{"formula": "Ba2Br5", "sg": "Ibam", "case": "-2.25% biaxial strain in the (001) plane", "xc": "GGA-PBEsol", "lowest ω_opt(Γ) (< 0 if imaginary) [cm⁻¹]": 48.28}
{"formula": "CsHg2InSe4", "sg": "I222", "xc": "PET-MAD-S 1.6+D3(BJ) (machine-learned potential)", "volume per atom [Å3/atom]": 33.5}
{"formula": "Cs2CuAuO4", "sg": "Amm2", "xc": "HSE", "volume per atom [Å3/atom]": 23.7}
{"formula": "MgZn3Ge2O8", "sg": "Cm", "xc": "DFT-LDA", "remark": "doubtful: it includes the strain energy of another functional's geometry", "excess enthalpy over a mechanical mixture of Cmc21 Mg2GeO4 and Cmc21 Zn2GeO4 [meV/atom]": 2.234}
{"formula": "KLi2PS4", "sg": "I-42m", "xc": "GGA-PBEsol", "average electron effective mass [m₀]": 0.58}
{"formula": "NaSr2TlCl6", "sg": "R3", "xc": "GGA-PBEsol", "static relative permittivity": 7.6}
{"formula": "Ni6In5Sn", "sg": "R32", "case": "+1.5% shear strain between [0001] and [1-100]", "xc": "HSE", "computed bandgap energy [eV]": 0.00}
{"formula": "TaWTiRu", "sg": "F-43m", "xc": "AM05", "volume per atom [Å3/atom]": 15.3}